Simulation summary

PBEsol+D3(BJ) run on tetragonal MgO₂Sn (#99) finished: calculated band gap = 1.4 eV
PBE+D3(BJ) run on monoclinic AgGaH₄O₄ (#10), at 2 gigapascals (remark: doubtful: the differences between the cells may be largely numerical noise or rounding) finished: electron effective mass = 0.36 m_e
PBE run on rhombohedral CGeSiSn (#160), (10-10) biaxial strain, ε = +2.4% finished: strain normal to the (10-10) plane = -1.799 %
PET-OMat-S (machine-learned potential) run on hexagonal GeInLa (#187) finished: elastic constant C44 = 38.43 GPa, Poisson's ratio (Hill average) = 0.326, longitudinal speed of sound in a polycrystal = 3.594 km/s, transverse speed of sound in a polycrystal = 1.828 km/s, elastic Debye temperature = 204.0 K
vdW-DF2 run on Se₂W, sheet finished: lowest optical phonon at the zone centre (negative if imaginary) = 150.7 cm⁻¹
LDA run on Tl2FBr (P4/mmm) finished: lowest optical phonon at the zone centre (negative if imaginary) = -116.1 cm⁻¹
PBE+D3(BJ) run on NbMoSe2S2 (P-6m2) finished: formation energy = -0.9 eV/atom
PET-OMat-S+D3(BJ) (machine-learned potential) run on t-Te, (0001) plane strained biaxially by -2.25%, remaining dimensions unchanged finished: lowest optical phonon at the zone centre (negative if imaginary) = 82.10 cm⁻¹
HSEsol run on In2PAs (R3m) finished: calculated smallest direct gap = 0.458 eV
PET-OMat-S (machine-learned potential) run on orthorhombic BiFeI (#31), -2.25% strain along the [001] axis, no transverse cell relaxation finished: energy relative to the unstrained cell = 5.896 meV/atom, uniaxial stress, positive in tension = -3.277 GPa
rev-vdW-DF2 run on rhombohedral Br₃Cl₃CrNi (#146) finished: density = 4.080 g/cm³, mean distance to the nearest neighbour = 2.369 Å, lattice constant a = 6.079 Å, lattice constant c = 17.43 Å, mean distance from the Ni site to its 6 nearest neighbours = 2.385 Å
PBE+D3(BJ) run on In3GaSe2S2 (P3m1), -4.5% biaxial strain in the (0001) plane finished: volume = 25 Å³/atom
HSE06@PBE run on trigonal Ag₆Al₅InO₁₂ (#162) finished: calculated smallest direct gap = 2.684 eV
PBE run on orthorhombic Al₅Ta₃ (#47), (010) biaxial strain, ε = -1.2% finished: calculated band gap = 0.0 eV
rev-vdW-DF2 run on trigonal ordered HfSe₁.₅Te₀.₅ (#164), P3m1-ordered, unlike-pair fraction 12% (remark: doubtful: it includes the strain energy of another functional's geometry) finished: formation energy = -1.3 eV/atom
PBE run on rhombohedral AsGaInP (#160), (0001) biaxial strain, ε = +2% finished: volume = 26 Å³/atom